We ran r2SCAN+rVV10 on one CO molecule in organosilicate glass (SiCOH) with two methyl groups to three Si (modelled as Si27C18O45H54) (at one cell's bottleneck, centred 1.86 Å from the nearest atom of the undisturbed glass, closest contact O to H 2.24 Å, at the transition state) (remark: the glass is a bond-switching model) and found that its highest harmonic normal-mode frequency of the gas species with the glass network fixed is 2180 cm-1, its harmonic vibrational frequency of the guest's 2nd highest mode with the glass atoms frozen is 210 cm-1, its 3rd highest guest harmonic frequency in the frozen-host approximation is 190 cm-1, its 4th highest harmonic normal-mode frequency of the gas species with the glass network fixed is 130 cm-1 and its 5th highest harmonic normal-mode frequency of the gas species with the glass network fixed is 130 cm-1.

When one CH4 molecule in densified form of amorphous SiO₂ (at one cell's bottleneck, in a ring of 8 Si and 8 O atoms, centred 1.65 Å from the nearest atom of the undisturbed glass, closest contact H to O 1.94 Å, at the transition state) is calculated with r2SCAN+rVV10 (remark: the glass is a bond-switching model), the 7th highest harmonic normal-mode frequency of the gas species with the glass network fixed is 1390 cm-1, the 8th highest harmonic normal-mode frequency of the gas species with the glass network fixed is 1370 cm-1, the 9th highest harmonic normal-mode frequency of the gas species with the glass network fixed is 1340 cm-1, the 10th highest harmonic normal-mode frequency of the gas species with the glass network fixed is 610 cm-1, the 11th highest harmonic normal-mode frequency of the gas species with the glass network fixed is 490 cm-1 and the 12th highest harmonic normal-mode frequency of the gas species with the glass network fixed is 430 cm-1.

We ran r2SCAN+rVV10 on one CH4 molecule in Si₄₄N₆₂H₂₆ supercell representing amorphous SiN:H with 20 at% H (at one cell's bottleneck, in a ring of 6 Si and 6 N atoms, centred 1.77 Å from the nearest atom of the undisturbed glass, closest contact H to H 1.62 Å, at the transition state) (remark: the glass is a bond-switching model) and found that its 7th highest harmonic normal-mode frequency of the gas species with the glass network fixed is 1410 cm-1, its 8th highest harmonic normal-mode frequency of the gas species with the glass network fixed is 1290 cm-1, its 9th highest harmonic normal-mode frequency of the gas species with the glass network fixed is 1260 cm-1, its 10th highest harmonic normal-mode frequency of the gas species with the glass network fixed is 750 cm-1, its 11th highest harmonic normal-mode frequency of the gas species with the glass network fixed is 700 cm-1 and its 12th highest harmonic normal-mode frequency of the gas species with the glass network fixed is 510 cm-1.

We ran r2SCAN+rVV10 on one NH3 molecule in hydrogenated a-SiC containing 42 atom % H (Si₄₀C₄₄H₆₀ supercell) (at one cell's bottleneck, centred 1.63 Å from the nearest atom of the undisturbed glass, closest contact H to H 1.65 Å, at the transition state) (remark: the glass is a bond-switching model; a lower path may be missing) and found that its 7th highest harmonic normal-mode frequency of the gas species with the glass network fixed is 420 cm-1, its 8th highest harmonic normal-mode frequency of the gas species with the glass network fixed is 350 cm-1, its 9th highest harmonic normal-mode frequency of the gas species with the glass network fixed is 290 cm-1, its 10th highest harmonic normal-mode frequency of the gas species with the glass network fixed is 250 cm-1 and its 11th highest harmonic normal-mode frequency of the gas species with the glass network fixed is 210 cm-1.